Formula & Symmetry & Case & Method & Seebeck coefficient with 10¹⁹ electrons per cm³ at 300 K, with scattering in proportion to the density of states [μV/K] & Seebeck coefficient with 10¹⁹ holes per cm³ at 300 K, with scattering in proportion to the density of states [μV/K] \\
\hline
ilmenite-type CuVO₃ & R3̄, #148 & temperature: 300, bands: hse06, doping: 19 & Boltzmann transport with scattering in proportion to the density of states (r2SCAN's bands fitted to HSE06's, with spin-orbit coupling) & -480 & 559 \\
Cu₂MgSnTe₄ & I4̄2m, #121 & temperature: 300, bands: hse06, doping: 19 & Boltzmann transport with scattering in proportion to the density of states (r2SCAN's bands fitted to HSE06's, with spin-orbit coupling) & -107 & 208 \\
CuBS2 & I-42d & temperature: 300, bands: hse06, doping: 19 & Boltzmann transport with scattering in proportion to the density of states (r2SCAN's bands fitted to HSE06's, with spin-orbit coupling) & -150 & 207 \\